Calculated properties

* C₁₂H₂₀N₂O in #4: r²SCAN+rVV10 shifted to the HSE06 gap lowest photon energy with direct absorption coefficient α_dir ≥ 1 μm⁻¹ 4.26 eV, theoretical onset energy in excess of the band gap E_g 0.03 eV, lowest photon energy with direct absorption coefficient α_dir ≥ 10 μm⁻¹ 4.38 eV, coefficient of direct absorption for 589 nm light 0.00 per μm, ideal solar cell efficiency for a 0.5 μm thick absorber with direct absorption only 0.0 %
* Na₂CuP₂O₇ in #15: r²SCAN shifted to the HSE06 gap lowest photon energy with direct absorption coefficient α_dir ≥ 1 μm⁻¹ 4.33 eV, theoretical onset energy in excess of the band gap E_g 0.02 eV, lowest photon energy with direct absorption coefficient α_dir ≥ 10 μm⁻¹ 4.35 eV, coefficient of direct absorption for 589 nm light 0.00 per μm, ideal solar cell efficiency for a 0.5 μm thick absorber with direct absorption only 0.0 %
* Na₅PuO₅ (sodium plutonium oxide) in #12: r²SCAN shifted to the HSE06 gap lowest photon energy with direct absorption coefficient α_dir ≥ 1 μm⁻¹ 3.26 eV, theoretical onset energy in excess of the band gap E_g 0.09 eV, lowest photon energy with direct absorption coefficient α_dir ≥ 10 μm⁻¹ 5.02 eV, coefficient of direct absorption for 589 nm light 0.00 per μm, ideal solar cell efficiency for a 0.5 μm thick absorber with direct absorption only 0.9 %
* MgO in R-3m: r²SCAN shifted to the HSE06 gap lowest photon energy with direct absorption coefficient α_dir ≥ 1 μm⁻¹ 5.88 eV, theoretical onset energy in excess of the band gap E_g 0.05 eV, lowest photon energy with direct absorption coefficient α_dir ≥ 10 μm⁻¹ 6.71 eV, coefficient of direct absorption for 589 nm light 0.00 per μm, ideal solar cell efficiency for a 0.5 μm thick absorber with direct absorption only 0.0 %
* K₃Ce₂ErS₆ (potassium cerium erbium sulfide) in #12: r²SCAN+rVV10 shifted to the HSE06 gap (remark: 4f levels left out) lowest photon energy with direct absorption coefficient α_dir ≥ 1 μm⁻¹ 3.01 eV, theoretical onset energy in excess of the band gap E_g 0.07 eV, lowest photon energy with direct absorption coefficient α_dir ≥ 10 μm⁻¹ 5.46 eV, coefficient of direct absorption for 589 nm light 0.00 per μm, ideal solar cell efficiency for a 0.5 μm thick absorber with direct absorption only 3.9 %
* hexagonal bismuth orthophosphate in #152: r²SCAN shifted to the HSE06 gap lowest photon energy with direct absorption coefficient α_dir ≥ 1 μm⁻¹ 5.90 eV, theoretical onset energy in excess of the band gap E_g 0.12 eV, lowest photon energy with direct absorption coefficient α_dir ≥ 10 μm⁻¹ 6.06 eV, coefficient of direct absorption for 589 nm light 0.00 per μm, ideal solar cell efficiency for a 0.5 μm thick absorber with direct absorption only 0.0 %
* Na₄VO₄(OH) in #62: r²SCAN shifted to the HSE06 gap lowest photon energy with direct absorption coefficient α_dir ≥ 1 μm⁻¹ 5.73 eV, theoretical onset energy in excess of the band gap E_g 0.04 eV, lowest photon energy with direct absorption coefficient α_dir ≥ 10 μm⁻¹ 5.79 eV, coefficient of direct absorption for 589 nm light 0.00 per μm, ideal solar cell efficiency for a 0.5 μm thick absorber with direct absorption only 0.0 %
* C₈H₆CuN₈ in #15: r²SCAN+rVV10 shifted to the HSE06 gap lowest photon energy with direct absorption coefficient α_dir ≥ 1 μm⁻¹ 3.74 eV, theoretical onset energy in excess of the band gap E_g 0.02 eV, lowest photon energy with direct absorption coefficient α_dir ≥ 10 μm⁻¹ 3.86 eV, coefficient of direct absorption for 589 nm light 0.00 per μm, ideal solar cell efficiency for a 0.5 μm thick absorber with direct absorption only 0.4 %
* ammonium hexafluorotitanate(IV) in #164: r²SCAN+rVV10 shifted to the HSE06 gap lowest photon energy with direct absorption coefficient α_dir ≥ 1 μm⁻¹ 7.18 eV, theoretical onset energy in excess of the band gap E_g 0.03 eV, lowest photon energy with direct absorption coefficient α_dir ≥ 10 μm⁻¹ 7.25 eV, coefficient of direct absorption for 589 nm light 0.00 per μm, ideal solar cell efficiency for a 0.5 μm thick absorber with direct absorption only 0.0 %
* TaTeBr₉ in #11: r²SCAN+rVV10 shifted to the HSE06 gap lowest photon energy with direct absorption coefficient α_dir ≥ 1 μm⁻¹ 2.89 eV, theoretical onset energy in excess of the band gap E_g 0.13 eV, lowest photon energy with direct absorption coefficient α_dir ≥ 10 μm⁻¹ 3.02 eV, coefficient of direct absorption for 589 nm light 0.00 per μm, ideal solar cell efficiency for a 0.5 μm thick absorber with direct absorption only 5.9 %
* tetrabasic lead sulfate (Pb₅O₄(SO₄)): r²SCAN shifted to the HSE06 gap lowest photon energy with direct absorption coefficient α_dir ≥ 1 μm⁻¹ 3.72 eV, theoretical onset energy in excess of the band gap E_g 0.28 eV, lowest photon energy with direct absorption coefficient α_dir ≥ 10 μm⁻¹ 4.05 eV, coefficient of direct absorption for 589 nm light 0.00 per μm, ideal solar cell efficiency for a 0.5 μm thick absorber with direct absorption only 0.7 %
* RbNdBeF6 in P21/m: r²SCAN shifted to the HSE06 gap (remark: 4f levels left out) lowest photon energy with direct absorption coefficient α_dir ≥ 1 μm⁻¹ 9.78 eV, theoretical onset energy in excess of the band gap E_g 0.18 eV, lowest photon energy with direct absorption coefficient α_dir ≥ 10 μm⁻¹ 10.28 eV, coefficient of direct absorption for 589 nm light 0.00 per μm, ideal solar cell efficiency for a 0.5 μm thick absorber with direct absorption only 0.0 %